Simulation summary

## PdPt3Hf2, film with its surfaces parallel to the (110) planes, about 7 Å thick, with Au for the outermost Pd
v2-sregTM results
remark: doubtful
density of states within about 0.2 eV of the Fermi energy: 0.492 states/eV per atom

## NiCo2Ru(11-20) surface (P-6m2), 3.8 Å film
DFT-PBEsol results
density of states within about 0.2 eV of the Fermi energy: 1.510 states/eV per atom
electron spin polarization in an energy window around EF: -47.70 %
max. atomic spin moment ms: 1.785 μB

## SnRuLa(001) surface (C2/m), 14.9 Å film
DFT-HSE06 results
density of states within about 0.2 eV of the Fermi energy: 0.237 states/eV per atom

## tantalum diboride(100) surface (I41/amd), 7.9 Å film
DFT-r2SCAN results
density of states within about 0.2 eV of the Fermi energy: 0.244 states/eV per atom

## InZn2Au2(100) surface (P4/mbm), 11.7 Å film
DFT-r2SCAN results
density of states within about 0.2 eV of the Fermi energy: 0.328 states/eV per atom

## AgW7(100) surface (Cmmm), 7.9 Å film
rev-vdW-DF2 results
density of states within about 0.2 eV of the Fermi energy: 0.762 states/eV per atom

## YSc4 (I4/m), (110) surface, 10.4 Å film
DFT-HSE06 results
density of states within about 0.2 eV of the Fermi energy: 1.364 states/eV per atom

## Co3Fe2Mn2(100) surface (Imm2), 6.1 Å film
DFT-PBEsol results
remark: doubtful
density of states within about 0.2 eV of the Fermi energy: 1.322 states/eV per atom
electron spin polarization in an energy window around EF: -29.91 %
max. atomic spin moment ms: 3.377 μB

## NaPdTl2F6 (I4/mmm), (100) surface, 11.9 Å film
DFT-r2SCAN results
density of states within about 0.2 eV of the Fermi energy: 0.507 states/eV per atom

## Ti2ZrHfN4(110) surface (P4mm), 6.6 Å film
DFT (LDA) results
density of states within about 0.2 eV of the Fermi energy: 0.352 states/eV per atom

## SnPd6Te2(10-10) surface (P-62m), 12.9 Å film
DFT-HSE06 results
density of states within about 0.2 eV of the Fermi energy: 0.298 states/eV per atom

## GaCoTi2 (P4/mmm)
DFT-PBEsol results
density of states within about 0.2 eV of the Fermi energy: 1.150 states/eV per atom
Fermi-surface average of vF: 1.971 10⁵ m/s
arithmetic mean of the Voigt and Reuss shear moduli: 52.40 GPa
Hill Young's modulus EH: 140.9 GPa
elastic constant C11: 230.5 GPa
elastic constant C12: 103.0 GPa

## CuAgS6 (C2/m), 2D sheet, 1 layer
TM results
density of states within about 0.2 eV of the Fermi energy: 0.357 states/eV per atom

## In4Eu, film with its surfaces parallel to the (110) planes, about 9 Å thick, with Mg for the outermost In
DFT-PBEsol results
remark: doubtful
density of states within about 0.2 eV of the Fermi energy: 0.727 states/eV per atom

## ScAuIn, (11-20) film, about 9 Å thick
DFT-r2SCAN results
density of states within about 0.2 eV of the Fermi energy: 0.873 states/eV per atom

## Sc2Ni2Si (C2/c), (010) surface, 10.0 Å film
AM05 results
density of states within about 0.2 eV of the Fermi energy: 0.750 states/eV per atom

## ZrNbRuC (P-6m2), (11-20) surface, 4.7 Å film
DFT-r2SCAN results
density of states within about 0.2 eV of the Fermi energy: 0.728 states/eV per atom

## Pd2In3, (100) film, about 11 Å thick, with Mg for the outermost In
DFT-PBEsol results
density of states within about 0.2 eV of the Fermi energy: 0.374 states/eV per atom

## SnNiCoZr(110) surface (F-43m), 11.0 Å film
DFT-r2SCAN results
density of states within about 0.2 eV of the Fermi energy: 0.744 states/eV per atom

## ZnCaBa4(110) surface (P4/mmm), 8.7 Å film
DFT-r2SCAN results
density of states within about 0.2 eV of the Fermi energy: 1.354 states/eV per atom

## AgLa2As(001) surface (Cmcm), 8.8 Å film
DFT-r2SCAN results
density of states within about 0.2 eV of the Fermi energy: 0.689 states/eV per atom

## PtNiAl2, (110) film, about 8 Å thick
HSEsol results
remark: doubtful
density of states within about 0.2 eV of the Fermi energy: 0.306 states/eV per atom

## CrCuSrAs2(100) surface (I-4m2), 8.0 Å film
r2SCAN+rVV10 results
density of states within about 0.2 eV of the Fermi energy: 0.335 states/eV per atom
electron spin polarization in an energy window around EF: 99.99 %
max. atomic spin moment ms: 3.388 μB

## SnCuCa(100) surface (P4/nmm), 6.7 Å film
SOGGA results
remark: doubtful
density of states within about 0.2 eV of the Fermi energy: 0.602 states/eV per atom